{"formula": "HfTa2Ir9", "sg": "P4/mmm, No. 123", "xc": "DFT-r2SCAN", "electrons per atom (filled shells, Hf 5d)": 3.1, "band centre from the Fermi level (filled shells, Hf 5d) [eV]": -3.47, "electrons per atom (filled shells, Ta 5d)": 3.9, "band centre from the Fermi level (filled shells, Ta 5d) [eV]": -3.74, "electrons per atom (filled shells, Ir 5d)": 7.9, "band centre from the Fermi level (filled shells, Ir 5d) [eV]": -3.40}
{"formula": "quadruple perovskite NdCu3Ru4O12", "xc": "r²SCAN+U", "electrons per atom (filled shells, Nd 5d)": 1.2, "band centre from the Fermi level (filled shells, Nd 5d) [eV]": -4.97, "electrons per atom (filled shells, Cu 3d)": 9.3, "band centre from the Fermi level (filled shells, Cu 3d) [eV]": -4.06, "electrons per atom (filled shells, Ru 4d)": 6.0, "band centre from the Fermi level (filled shells, Ru 4d) [eV]": -3.65}
{"formula": "diantimony tritelluride (Sb2Te3)", "sg": "P-3m1, No. 164", "xc": "r²SCAN+rVV10", "electrons per atom (filled shells, Sb 5s)": 1.9, "band centre from the valence band top (filled shells, Sb 5s) [eV]": -9.17, "electrons per atom (filled shells, Sb 5p)": 2.7, "electrons per atom (filled shells, Te 5s)": 1.9, "band centre from the valence band top (filled shells, Te 5s) [eV]": -11.37, "electrons per atom (filled shells, Te 5p)": 4.3}
{"formula": "Ca2CuAu4Ge3", "sg": "P-4m2", "xc": "DFT-r2SCAN", "electrons per atom (filled shells, Cu 3d)": 9.8, "band centre from the Fermi level (filled shells, Cu 3d) [eV]": -2.49, "electrons per atom (filled shells, Au 5d)": 9.6, "band centre from the Fermi level (filled shells, Au 5d) [eV]": -5.26, "electrons per atom (filled shells, Ge 4s)": 1.7, "band centre from the Fermi level (filled shells, Ge 4s) [eV]": -8.85}
{"formula": "Sn5W8O22", "sg": "P63/m, No. 176", "xc": "r²SCAN+U", "electrons per atom (filled shells, Sn 5s)": 1.6, "band centre from the valence band top (filled shells, Sn 5s) [eV]": -3.87, "electrons per atom (filled shells, Sn 5p)": 1.1, "band centre from the valence band top (filled shells, Sn 5p) [eV]": -3.26, "electrons per atom (filled shells, W 5d)": 3.5, "band centre from the valence band top (filled shells, W 5d) [eV]": -4.36}
{"formula": "Y4Al5Si2", "sg": "P2/m", "xc": "DFT-r2SCAN", "electrons per atom (filled shells, Y 4d)": 2.2, "band centre from the Fermi level (filled shells, Y 4d) [eV]": -1.89, "electrons per atom (filled shells, Al 3p)": 2.2, "band centre from the Fermi level (filled shells, Al 3p) [eV]": -2.54, "electrons per atom (filled shells, Si 3p)": 3.0, "band centre from the Fermi level (filled shells, Si 3p) [eV]": -3.40}
{"formula": "Ce6Mg23Sn", "sg": "Fm-3m", "xc": "DFT-r2SCAN", "electrons per atom (filled shells, Sn 5p)": 3.0, "band centre from the Fermi level (filled shells, Sn 5p) [eV]": -1.40}
{"formula": "HfTi3Zn2", "sg": "P4mm, No. 99", "xc": "DFT-r2SCAN", "electrons per atom (filled shells, Hf 5d)": 3.3, "band centre from the Fermi level (filled shells, Hf 5d) [eV]": -1.78, "electrons per atom (filled shells, Ti 3d)": 3.0, "band centre from the Fermi level (filled shells, Ti 3d) [eV]": -1.36, "electrons per atom (filled shells, Zn 3d)": 9.9, "band centre from the Fermi level (filled shells, Zn 3d) [eV]": -7.32}